BaLaMnTe4 (P2_1/m, No. 11); r2SCAN+rVV10; conduction-band effective mass along b 0.054 m0; effective mass of electrons at an angle of 5° to the crystallographic c axis 12 m0; effective electron mass at 5° to the a* axis 37 m0
Sr3CoInO6 (R-3c, No. 167); r2SCAN+U; in-plane electron effective mass m*ab 14 m0; electron effective mass along [001] 9.3 m0
(NH4)2Ni(H2P2O7)2·2H2O (P-1); r2SCAN+U+rVV10; effective mass mn* for electrons 4° away from the a axis 17 m0
AcSeCl (Pnma, No. 62); r2SCAN+rVV10; conduction-band effective mass along b 0.44 m0; conduction-band effective mass along a 0.49 m0; electron effective mass along [001] 0.63 m0
Ag2SiTeS4 (P1, No. 1); r2SCAN+rVV10; electron effective mass at 18° from the normal to the ac plane 0.41 m0; conduction-band effective mass at 16° from [10−1] 1.3 m0; conduction-band effective mass at 14° from [1−11] 2.6 m0
Ba3CoScO6 (R-3c); r2SCAN+U; in-plane electron effective mass m*ab 7.7 m0; electron effective mass along [001] 3.8 m0
MnAl2TeO8 (Cmmm, No. 65); r2SCAN+U; electron effective mass along [001] 2.6 m0; conduction-band effective mass along b 4.5 m0; conduction-band effective mass along a 13 m0
Sr2CdI6 (P-31m, No. 162); r2SCAN+rVV10; in-plane electron effective mass m*ab 0.53 m0; electron effective mass along [001] 0.54 m0